DFT results

Within AM05, Ba2Co3O5 (Immm) (remark: doubtful: it includes the strain energy of another functional's geometry) is found to have an energy of formation of -1.49 eV per atom.
AsSCl (P-1) was studied in RPA@r²SCAN (remark: doubtful: it includes the strain energy of another functional's geometry), where its energy of formation equals -0.48 eV per atom.
Zr$_2$Si (dizirconium silicide) (No. 140) was studied in DFT (LDA) (remark: doubtful: it includes the strain energy of another functional's geometry), where its energy of formation equals -0.82 eV per atom. When it is measured, the formation enthalpy is -50 kcal/mol (CuAl2 type, 298 K).
Li$_5$NCl$_2$ (No. 71) was studied in PET-OMAD-S+D3(BJ) (machine-learned potential), where its energy of formation equals -1.23 eV per atom.
Within DFT-PBEsol, Ni2AuIn4 (R-3m) is found to have an energy of formation of -0.14 eV per atom.
Within DFT (r2SCAN), SrCoGaO$_6$ (No. 162) (remark: doubtful: the run may have ended in a false, metastable or unconverged electronic or spin state) is found to have an energy of formation of -1.37 eV per atom.
Within PBEsol+SOC, SrAg$_2$SnS$_4$ (No. 23) (remark: doubtful: it includes the strain energy of another functional's geometry) is found to have an energy of formation of -0.73 eV per atom.
F2 H4 Lu1 Sc1 (I4/mmm) was studied in DFT-PBEsol, where its energy of formation equals -1.44 eV per atom.
Co3CuNi4 (P4/mmm) was studied in mBEEF (remark: doubtful: it includes the strain energy of another functional's geometry), where its energy of formation equals -0.01 eV per atom.
Within DFT-PBEsol, Pt$_3$Rh$_3$Al$_2$ (No. 47) is found to have an energy of formation of -0.60 eV per atom.
CaScAl$_4$ (No. 51) was studied in SevenNet-l3i5 (machine-learned potential), where its energy of formation equals -0.39 eV per atom.
IrCo$_3$Ru (No. 160) was studied in SevenNet-l3i5 (machine-learned potential), where its energy of formation equals 0.11 eV per atom.
Within r²SCAN+D3(BJ), VMoN2 (P-6m2) is found to have an energy of formation of -0.96 eV per atom.
Within DFT-PBEsol, CaCo2Ge2 (I4/mmm) is found to have an energy of formation of -0.52 eV per atom.
Within DFT-PBEsol, Ca$_3$Y$_2$MoO$_9$ (No. 164) is found to have an energy of formation of -2.81 eV per atom.
Sr$_2$Zn$_3$Al$_5$ (No. 115) was studied in LAK (remark: doubtful: it includes the strain energy of another functional's geometry), where its energy of formation equals -0.26 eV per atom.